Simulation summary

Formula; Case; Functional; Remark; Result
polar orthorhombic (Pca21) HfO2 with Sc on 6.25% of the cation sites and compensating vacancies on 1.56% of the O sites; (111) film at +1% biaxial strain, one quasi-random Hf30Sc2O63 cell, single domain, axis 1 the long one and 3 along the polarization as counted from fluorite; r2SCAN; not checked against measurements; "e33 -1.09 C m⁻²; e31 -2.07 C m⁻²; e32 -1.44 C m⁻²; e15 -0.34 C m⁻²; e24 0.60 C m⁻²"
In-doped wurtzite Al0.83Sc0.17N with In on 12.5% of cation sites; stress-free, one quasi-random Al34Sc8In6N48 cell, single domain; HSE06; not checked against measurements; "e33 1.78 C m⁻²; e31 -0.65 C m⁻²; e15 -0.32 C m⁻²; effective e31 of a clamped film -1.42 C m⁻²"
polar o-Hf0.5Zr0.5O2 with 6.25% of the cations replaced by Lu and 1.56% of the O sites left vacant as compensation; (111) film at -2% biaxial strain, one quasi-random Hf15Zr15Lu2O63 cell, single domain, axis 1 the long one and 3 along the polarization as counted from fluorite; LDA; not checked against measurements; "e33 -1.91 C m⁻²; e31 -0.54 C m⁻²; e32 -1.57 C m⁻²; e15 -0.02 C m⁻²; e24 0.80 C m⁻²"
aluminum- and titanium-doped Pca2_1 ZrO2 with the two dopants on 12.5% and 6.25% of the cation sites respectively and 3.12% of the O sites vacant for charge compensation; stress-free, one quasi-random Zr26Al4Ti2O62 cell, single domain, axis 1 the long one and 3 along the polarization as counted from fluorite; r2SCAN; not checked against measurements; "e33 -1.81 C m⁻²; e31 -1.69 C m⁻²; e32 -1.35 C m⁻²; e15 -0.30 C m⁻²; e24 0.37 C m⁻²"
wz-GaN:Sr,Zr with 25% Sr and 25% Zr as percentages of all cation sites; stress-free, one quasi-random Ga24Sr12Zr12N48 cell, single domain; r2SCAN; not checked against measurements; "e33 1.63 C m⁻²; e31 -0.26 C m⁻²; e15 -0.28 C m⁻²; effective e31 of a clamped film -1.27 C m⁻²"
Ge-substituted Pca2₁ Hf0.5Zr0.5O2, 9.38% of cation sites; stress-free, one quasi-random Zr15Hf14Ge3O64 cell, single domain, axis 1 the long one and 3 along the polarization as counted from fluorite; r2SCAN+rVV10; not checked against measurements; "e33 -1.96 C m⁻²; e31 -2.63 C m⁻²; e32 -1.81 C m⁻²; e15 -0.50 C m⁻²; e24 1.05 C m⁻²"
polar o-ZrO2 with 3.12% of the cations replaced by Ca and 1.56% of the O sites left vacant as compensation; (111) film at +3% biaxial strain, one quasi-random Zr31CaO63 cell, single domain, axis 1 the long one and 3 along the polarization as counted from fluorite; PBEsol; not checked against measurements; "e33 -1.28 C m⁻²; e31 -2.38 C m⁻²; e32 -2.31 C m⁻²; e15 -0.28 C m⁻²; e24 1.06 C m⁻²"
wz-AlN:Mg,Ta with 16.7% Mg and 8.33% Ta as percentages of all cation sites; stress-free, one quasi-random Al36Mg8Ta4N48 cell, single domain; PBEsol; not checked against measurements; "e33 1.90 C m⁻²; e31 -0.60 C m⁻²; e15 -0.30 C m⁻²; effective e31 of a clamped film -1.41 C m⁻²"